Calculated properties

Calculations on MnFeCoSn (space group Pmmm) with OFR2 yield a volume of 13.4 Å³/atom. With GGA-PBEsol, we obtain for CdB2TiO6 (space group R-3) a static dielectric constant of 16.5. With rVV10, we obtain for V3Se2 (space group I4/mmm) a density of 6.044 g/cm³, a mean distance to the nearest neighbour of 2.590 Å, a lattice constant a of 3.198 Å, a lattice constant c of 16.70 Å and a mean distance from the V site to its first shell of neighbours of 2.769 Å. With PET-MAD-S 1.6 (machine-learned potential), we obtain for Pb5HgTe6 (space group C2/m) a shear modulus (Hill average) of 15.66 GPa, a Young's modulus (Hill average) of 41.36 GPa, a Poisson's ratio (Hill average) of 0.320, a longitudinal speed of sound in a polycrystal of 2.699 km/s, a transverse speed of sound in a polycrystal of 1.388 km/s and an elastic Debye temperature of 142.7 K. Calculations on Mg2GeO4 (space group Fd-3m) with r²SCAN yield a formation energy of -2.57 eV/atom. With r²SCAN, we obtain for BeTe (space group P42/mnm) (-1% uniaxial strain along [110]) a lowest optical phonon at the zone centre (negative if imaginary) of 22.99 cm⁻¹, a mean electronic relative permittivity of 6.537 and a long-wavelength refractive index (mean over directions) of 2.557. When unstrained BeTe (F-43m) is measured, the refractive index is 2.65 (at 589 nm). When unstrained BeTe (zinc blende, F-43m) is measured, the electronic permittivity is 7 (298 K, infrared reflection). With TASK, we obtain for Cs3FBr2 (space group P-3m1) an electron effective mass of 0.62 m_e. With PET-OMAD-S (machine-learned potential), we obtain for KYS2 (space group R-3m) (-1% biaxial strain in the (11-20) plane) an energy relative to the unstrained cell of 1.516 meV/atom and a mean in-plane stress, positive in tension of -0.991 GPa. With HSE06+D3(BJ), we obtain for HfZr2S5Se (space group P3m1) a calculated smallest direct gap of 1.903 eV. With PET-OMAD-S (machine-learned potential), we obtain for SrMgIn2Al (space group I-4m2) a formation energy of -0.29 eV/atom. Calculations on LaSbO4 (space group I41/a) with DFT-LDA yield a volume of 13.7 Å³/atom. With CAM-B3LYP, we obtain for RbScO2 (space group P63/mmc) (+2% uniaxial strain along [1-100]) a calculated smallest direct gap of 8.700 eV, an energy relative to the unstrained cell of 3.661 meV/atom and a uniaxial stress, positive in tension of 3.946 GPa. Calculations on HgZn4STe4 (space group R3m) (-0.5% uniaxial strain along [1-100]) with HSE yield a volume of 28.3 Å³/atom. Calculations on Mo3Al (space group Immm) with r²SCAN yield a calculated band gap of 0.00 eV. Measurements on Mo3Al (A15, Pm-3n) find a band gap of 0 eV (a metal, no gap). Calculations on MgAl2GeN4 (space group I-42m) with N12 yield a volume of 10.7 Å³/atom. With GGA-PBEsol, we obtain for KLiSn2Br6 (space group R3) a lowest optical phonon at the zone centre (negative if imaginary) of 37.23 cm⁻¹, a mean electronic relative permittivity of 5.088 and a long-wavelength refractive index (mean over directions) of 2.256.